compound & symmetry & method & nearest-neighbour Sb–Te distance [Å] & nearest-neighbour Cs–Te distance [Å] \\
\hline
Cs$_{3}$SbTe$_{4}$ & I-43m, No. 217 & r2SCAN+rVV10 & 2.75 & 3.70 \\